formula & case & theory & remark & mean length of the stretching bonds [Å] \\
\hline
α-cristobalite SiO$_2$(101) with a single-silanol density of 4.9 nm⁻² & band of the Y-O stretch of OH bonded to Y (one mode per cell) at the reacting site before the step Y-O-H* + HfCl4 → Y-O-HfCl3* + HCl (earlier: YCp3 binds at O-H and loses Cp as CpH, then H2O replaces the grafted group's Cp with OH, releasing CpH (twice)), 1.6 nm² cell & r2SCAN+rVV10 & one OH had gained or lost an atom beforehand, which the equation doesn't show & 2.032 \\